At the DFT-r2SCAN level, polar Pca2₁ HfO2 containing Gd on 6.25% of cation sites together with compensating O-site vacancies on 1.56% of O sites ((001) film, -2% epitaxial strain, one Hf30Gd2O63 SQS supercell) (remark: not checked against measurements; 4f levels left out) shows a theoretical VBM–CBM gap (counting any defect levels) of 3.87 eV. At the DFT-PBEsol level, interstitial O at the (111) twin boundary in MnP-type NiSi (one solute atom per 1.14 nm²) (remark: not checked against measurements; the cut leaves faces that lie above the crystal's plain ones) shows a Rice-Wang change in cleavage work per impurity atom (negative when embrittling), impurity at its minimum-energy site on either cleaved surface of -1.99 eV. At the LAK with a full core hole on r2SCAN geometries level, a hydroxyl's O at interstitial H (charge +1) in a-InGaZnO4 (remark: such values missed their lab check; a learned potential made the glass; some sites aren't minima in HSE06; some sites include a lasting rearrangement of the glass) shows a shift of the onset of the O K-edge absorption (relative to the same atom without the defect, mean over the 8 sites where it's bonded to 1 In, 1 Ga and 1 Zn) of 1.99 eV, an E_onset(defect) − E_onset(defect-free) for the O K edge of the same atom, averaged over the 4 sites bound to 1 In and 1 Zn of 1.41 eV, an E_onset(defect) − E_onset(defect-free) for the O K edge of the same atom, averaged over the 11 sites bound to 1 In and 2 Zn of 2.03 eV, an O K-edge XAS center-of-mass shift vs. the same atom with no defect (avg. of 61 sites) of 0.90 eV, a shift in the centre of gravity of the O K-edge absorption with respect to the same atom in the absence of the defect, minimum across 61 sites of 0.37 eV and a maximum signed shift among 61 sites of the O K-edge NEXAFS centroid from that of the same atom in the defect-free cell of 1.49 eV. At the optB88-vdW//rev-vdW-DF2 level, cyclo[CH(CH3)CH2CH2CH2CH2]* → cyclo[C(CH3)CH2CH2CH2CH2]* + H* on Ir(111) (remark: the same calculation in rev-vdW-DF2 missed its lab check) shows an activation energy from the adsorbed reactant of 0.90 eV and a transition-state level on the energy profile, with the gas-phase reactant as zero of 0.03 eV. According to a collision-limit estimate on r2SCAN-D4//PBE0-D3(BJ), the gas-phase reaction HfF(OMe)3 → Hf(OMe)3 + F (remark: not checked against measurements) has a log10 of an upper bound on the high-pressure rate constant in s⁻¹ at 200 °C of -53.4, a log10 of an upper bound on the high-pressure rate constant in s⁻¹ at 300 °C of -40.7 and a log10 of an upper bound on the high-pressure rate constant in s⁻¹ at 400 °C of -31.8. At the PBE0-D3(BJ) level, gaseous Ti(NH2)4 shows a Ti-N bond distance, center to ligand of 1.893 angstrom, an intrinsic atomic orbital (IAO) charge of the central Ti atom of 1.43 e and a q(Ti) of the central atom from Bader analysis of 2.20 e. According to ωB97M-V//ωB97X-D3(BJ), the ZrCl2⁻ + F dissociation channel of isolated ZrFCl2⁻ (remark: not checked against measurements; a ground state's spin is unsure) has a ΔE of dissociation at 0 K of 6.58 eV. According to r2SCAN+rVV10, the reaction Si-Si + H2O → Si-OH + H-Si of one molecule with one Si-Si bond in hydrogenated amorphous silicon carbide (SiC:H) with 42% H (modelled as Si40C44H60) (at one 2.4 Å bond picked as typical, with the attacked Si bonded to 1 H, 1 C and 2 Si, and the leaving Si to 3 C and 1 Si at angles of 89°, 111° and 119° to the bond) (remark: this method missed its lab check on reaction energies; the glass is a bond-switching model) has a ΔG_rxn (25 °C, each gas at 1 bar) of 0.66 eV, a ΔG_rxn (400 °C, each gas at 1 bar) of 1.31 eV and a ΔG_rxn (900 °C, each gas at 1 bar) of 2.14 eV. According to ωB97M-V//ωB97X-D3(BJ), the gas-phase dissociation TiCl2(OH)⁺ → TiCl(OH)⁺ + Cl (remark: not checked against measurements) has a ΔE of dissociation at 0 K of 3.38 eV. At the PBEsol on HSE06 geometries level, a substitutional W impurity at the Hf site in monoclinic HfO2 (charge 0, spin 1, about C1 symmetry, nucleus: W with 7 O at 2.02 to 2.19 Å, part of the defect and with the most spin) (remark: transition-metal guests' couplings missed their lab check; the orbital term is left out, and may be large; the isotropic part lacks core polarization) shows an axial hyperfine parameter b for ¹⁸³W (with A∥ = a + 2b) of 9.73 MHz. According to a collision-limit estimate on CCSD(T)//PBE0-D3(BJ), the gas-phase reaction Sn(vinyl)Cl3 → SnCl3 + vinyl (remark: not checked against measurements) has a log10 of an upper bound on the high-pressure rate constant in s⁻¹ at 200 °C of -15.6, a log10 of an upper bound on the high-pressure rate constant in s⁻¹ at 300 °C of -9.6 and a log10 of an upper bound on the high-pressure rate constant in s⁻¹ at 400 °C of -5.3. According to G0W0@PBEsol on r2SCAN+rVV10 geometries, rutile SnO2 (space group P42/mnm) (remark: not checked against measurements) has a theoretical VBM–CBM gap of 3.01 eV. Experiment gives it a band gap of 3.5 eV (rutile). At the optB88-vdW on rev-vdW-DF2 geometries level, an ordered monolayer of the silanetriol C2H8O3Si (O-H* + R-Si(OH)3 → O-Si(OH)2R* + H2O, R = ethyl) on β-Si3N4(0001) with surface densities of 6.0 nm⁻² for OH and 6.0 nm⁻² for NH (remark: not checked against measurements; the silanes aren't cross-linked; a small difference, which magnifies errors) shows a differential reaction energy per molecule from 2.00 to 4.00 molecules/nm² (negative = favorable) of -0.7 eV. According to PBEsol on rescaled r2SCAN geometries, phosphorus trapped by the silicon vacancy in TiSi2 (space group #70) (P coordinated by 5 Ti and 9 Si) (remark: not checked against measurements; a lower, broken-up form of the interstitial isn't counted) has a binding energy E_b between the vacancy and the P interstitial (zero-point vibrations omitted, positive if binding is favourable) of 5.65 eV and a P–vacancy binding energy (relative to interstitial P, positive for attraction, with r2SCAN ZPE correction) of 5.65 eV. According to r2SCAN ΔSCF, Mo on In's site in bixbyite In2O3 (space group Ia-3) (charge +3, on the In site with 6 O at 2.13 to 2.23 Å, atom: O with 1 Mo at 1.86 Å and 3 In at 2.36 to 2.44 Å, 1.9 Å from the defect) (remark: such values missed their lab check) has an O 1s core-level shift relative to the perfect crystal of 1.93 eV, an initial-state term of ΔE_B(O 1s) (defective minus perfect crystal) of 2.27 eV and a core-hole screening component of the oxygen 1s XPS chemical shift vs. the defect-free crystal of -0.34 eV. At the DFT-r2SCAN level, an O atom (bonded to 1 In and 2 Ga; 2.62 Å from the defect) at an O vacancy holding one H (charge -1; as H on metal; the missing O was bonded to 2 In and 2 Ga; nearest metals In at 1.5 Å, Zn at 1.7 Å, In at 2.3 Å, Ga at 2.8 Å and Ga at 3.7 Å) in amorphous In-Ga-Zn-O (In:Ga:Zn = 4:2:3) (remark: such values missed their lab check; a learned potential made the glass; metals trap two of the electrons, and in HSE06 such forms are almost never as stable as charge +1; the sign means little, as η is near 1) shows a ¹⁷O C_Q of -4.00 MHz and an electric-field-gradient (EFG) asymmetry η of 0.93. At the DFT-HSE06 level, a vacant Ga site in α-GaN (charge 0, spin 3/2, about C3v symmetry, nucleus: Ga with 4 N at 1.92 to 1.95 Å, 1.92 Å from the atom with the most spin, mean of 3 alike) (remark: the isotropic part lacks core polarization) shows a principal value of A(⁶⁹Ga) closest to zero of -27.4 MHz, a middle principal value of A(⁶⁹Ga) by magnitude of -30.2 MHz and a largest-magnitude principal value of the ⁶⁹Ga hyperfine tensor of -30.6 MHz. According to PBE0-D3(BJ)//ωB97X-D3(BJ), the abstraction reaction TiCl4 + SiCl3 → TiCl3 + SiCl4 in the gas phase (remark: the same calculation in ωB97M-V missed its lab check on transition metals' reaction enthalpies) has an enthalpy change from reactants to products at 298 K of -81.5 kJ mol⁻¹. According to DFT-r2SCAN, the 10 non-hydroxyl O atoms (those within 4 Å of the defect) at interstitial H (charge +1; as a hydroxyl; nearest metals Zn at 2.5 Å, Zn at 2.5 Å, In at 2.8 Å, In at 2.9 Å and In at 3.1 Å) in amorphous InZnO_x (In/Zn = 1/1) (remark: not checked against measurements; a learned potential made the glass; without the cell's charged background, about 0.2 eV higher per unit of positive charge) has a mean O 1s ΔBE (initial state, same atoms, defective minus defect-free) of 0.10 eV. According to r2SCAN ΔSCF on r2SCAN+rVV10 geometries, a C atom (bonded to 2 H and 2 C; one of 2 alike) of gaseous tricarbonyl(1,3-cyclohexadiene)ruthenium (Ru(chd)(CO)3) (one molecule in free space) (remark: its lab check passed, but lacked some of these elements) has a binding energy E_b of the carbon 1s level with respect to the vacuum level on a scale anchored to one measured peak of 290.60 eV, a C 1s XPS peak shift in binding energy, referenced to C with 4 bonded H neighbours in CH4 vapour of -0.24 eV, an initial-state component of the C 1s binding energy shift with respect to C coordinated by 4 H atoms in gaseous CH4 of 0.89 eV and a screening term in ΔE_B(C 1s) relative to C bound to 4 H in CH4(g) of -1.13 eV. At the scalar-relativistic r2SCAN level, an isolated neutral He–Ca atom pair (energetically most favorable electronic state identified) shows a relative energy E_rel of the second-lowest vs. the lowest electronic configuration found at 0.6 Å of 0.06 eV, a relative energy E_rel of the second-lowest vs. the lowest electronic configuration found at 0.7 Å of 0.63 eV, a relative energy E_rel of the second-lowest vs. the lowest electronic configuration found at 0.8 Å of 0.90 eV, a relative energy E_rel of the second-lowest vs. the lowest electronic configuration found at 1 Å of 0.92 eV, a relative energy E_rel of the second-lowest vs. the lowest electronic configuration found at 1.1 Å of 0.88 eV and a relative energy E_rel of the second-lowest vs. the lowest electronic configuration found at 1.2 Å of 0.84 eV. At the HSE06-D3//r2SCAN+rVV10 level, MeOH adsorbed on bare monoclinic ZrO2(-111) (associative (non-dissociative) adsorption at 0.75 nm⁻²) shows an energy of adsorption, negative when adsorption is favorable of -1.40 eV. At the PBEsol ΔSCF on r2SCAN geometries level, a native O interstitial adjacent to a substitutional Si impurity at the Al site in alpha-Al2O3 (charge +1, atom: Si with 6 O at 1.65 to 1.89 Å, part of the defect) (remark: such values missed their lab check; the frozen core may make Si's shifts 10 to 20% too large) shows a Si 2p BE shift referenced to the silicon-on-aluminum defect with charge +1 of -0.39 eV. At the harmonic transition-state theory on rev-vdW-DF2 level, the reaction cyclo[CH2CH2CH2CHCH]* → cyclo[CH2CH2CHCHCH]* + H* on Al/Sc-terminated Al3Sc(111) (remark: this method missed its lab check on barriers) shows a log₁₀ of the forward rate constant k_f (s⁻¹) at 200 °C of 7.9, a log₁₀ of the forward rate constant k_f (s⁻¹) at 300 °C of 8.9, a log₁₀ of the forward rate constant k_f (s⁻¹) at 400 °C of 9.6, a log10 k_b (s⁻¹ per site, unit coverages) at 300 °C of 8.6 and a log10 of the reactive sticking coefficient at 300 °C of -1.7. At the DFT-r2SCAN level, an O atom (bonded to 2 In and 1 Zn at 1.94 to 2.09 Å) in amorphous In-Ga-Zn-O (In:Ga:Zn = 2:1:1) (defect-free, melt-quenched sample 5) (remark: such values missed their lab check; a learned potential made the glass) shows a ¹⁷O C_Q of 4.52 MHz and an electric-field-gradient (EFG) asymmetry η of 0.30. At the RPBE on r2SCAN geometries level, Ta-site In in amorphous Ta36Si14N50 (average over sites) (remark: not checked against measurements; a learned potential made the glass; some hops differ from the host atom's; only 1 site gave a value; sites were chosen for an easy hop of the host's atom) shows a vacancy binding energy, E_b, with a neighbouring Ta vacancy (positive if attractive) of 0.94 eV. According to ωB97X-D3(BJ), gaseous SbOCl3 (name: trichlorooxoantimony) has a Sb–O distance of 1.784 angstrom, a Sb–Cl interatomic distance (central atom to ligand) of 2.275 angstrom, a Cl-Sb-Cl bond angle (min.) of 101 degrees, a largest ∠Cl–Sb–Cl of 102 degrees and a chlorine–antimony–oxygen angle of 117 degrees. According to r2SCAN molecular dynamics, one impact of a neutral 4 eV Xe atom on uncovered Pt(111) substrate (θ_i = 45° from the normal, impact parameters b_1 = 0.97 Å and b_2 = 1.34 Å (both top-layer Pt), T_s = 0 K, depth = 0 at the topmost host atom, negative above) (remark: one trajectory, not a mean) has a depth z of the projectile 166.8 fs into the simulation of -1.98 angstrom, a depth z of the projectile 172.8 fs into the simulation of -1.99 angstrom, a depth z of the projectile 244.8 fs into the simulation of -2.68 angstrom, a depth z of the projectile 280.8 fs into the simulation of -3.13 angstrom, a depth z of the projectile 316.8 fs into the simulation of -3.59 angstrom and a depth z of the projectile 388.8 fs into the simulation of -4.48 angstrom. At the DFT-r2SCAN level, substitutional N on the O site in amorphous In-Ga-O (In:Ga = 2:1) (in place of an O atom that was bonded to Ga at 1.92 and 1.94 Å and In at 2.06 Å, Fermi level at the bottom of the conduction band, with 1/2 N2 and 1/2 O2 as references) (remark: a learned potential made the glass; not checked against measurements, and a related check on crystals missed; a single hole may be bound too weakly; one site in one model) shows a formation energy in charge state 0 of 4.15 eV. According to ωB97M-V/SMD//B3LYP-D4, Si-O bond cleavage in SiF3-OH by H3PO4 in aqueous solution (associative attack at 1 molar etchant, with 3 more water molecules included explicitly) (remark: this method missed its lab check; the vibrations don't confirm a saddle) has an electronic energy ΔE of the first TS (formation of the silicon-oxygen bond) with the isolated reactants as zero of -38.1 kJ mol⁻¹. According to r2SCAN + spin-orbit coupling, LuPtIn (space group #189) (r2SCAN-relaxed structure) has an average carrier speed at the Fermi level of 4.83 ×10⁵ m/s. At the PBE0-D3(BJ)//ωB97X-D3(BJ) level, the gas-phase dissociative electron attachment e⁻ + AlCl2(hfac) → AlCl(hfac) + Cl⁻ (hfac: hexafluoroacetylacetonato) (remark: not checked against measurements) shows a thermochemical onset at 0 K of 0.93 eV.